According to r²SCAN+rVV10, the reaction SH* → S* + H* (decomposition of an adsorbed fragment; the group's H moves to a surface As atom that is three or more bonds from its site, and its S atom bonds to a surface Ga atom that is two bonds from its site) at a threefold atom at the trench's edge and the dimer atom that it bears (Ga-SH and As-H) on otherwise clean GaAs(001)-β2(2×4) (2.55 nm² cell) has a TS distance between the H and As atoms that become bonded of 1.65 Å, a TS distance between the S and Ga atoms that become bonded of 2.44 Å, a transition-state interatomic distance of the S–H bond broken in the reaction of 1.94 Å and a minimum possible magnitude of the imaginary frequency at the saddle point of 434 cm^-1.